Simulation summary

AlGa3O4F4 in No. 156 was studied in HSE06+D3(BJ), where its elastic stiffness constant C13 equals 44.92 GPa, its elastic stiffness constant C33 equals 436.2 GPa, its elastic stiffness constant C44 equals 55.31 GPa and its VRH Poisson's ratio equals 0.319. Within r2SCAN, CdAl4As4Te in No. 160 (in the CdAl4P4Te lattice) (remark: without LO-TO splitting) is found to have a highest-frequency Γ mode without LO–TO splitting of 406 1/cm. InAl5N4As2 in No. 146 (+0.8% isotropic strain within the (0001) plane) was studied in LDA, where its strain energy E_s equals 1.581 meV atom⁻¹ and its mean in-plane normal stress in the tension-positive convention equals 2.033 GPa. Within HSE06, SrCaSnO4 in No. 26 is found to have a B_0 of 122 GPa. Within rVV10, MoTaSnSe6 in P3m1 is found to have a B_0 of 41 GPa. Within TM, ScHf4 in I4/m is found to have a mean atomic volume of 22 Å3/atom. KBC in No. 187 was studied in r2SCAN, where its B_0 equals 127 GPa. Cd5Cu in No. 123 (in the Au5Cu lattice) was studied in LDA (VWN), where its electronic density of states near the Fermi level (within about 0.2 eV) equals 0.316 states/eV per atom. Ti3Rh in Fm-3m was studied in PBEsol (remark: not the ground state), where its electronic density of states near the Fermi level (within about 0.2 eV) equals 1.578 states/eV per atom, its mean Fermi speed equals 2.923 10⁵ m/s, its spin polarisation in the vicinity of the Fermi level equals -2.45 %, its modulus of rigidity (Hill average) equals 53.64 GPa, its aggregate Young's modulus Y (VRH) equals 144.3 GPa and its elastic stiffness constant C11 equals 224.4 GPa. Au3Cu5 in Cmmm was studied in r2SCAN+SOC, where its electronic density of states near the Fermi level (within about 0.2 eV) equals 0.286 states/eV per atom. Within PBEsol, Ga3AsSb2 in No. 115 is found to have a mean atomic volume of 27 Å3/atom. FrCsRb2Pt2H4 in No. 38 was studied in r2SCAN, where its mean atomic volume equals 25 Å3/atom.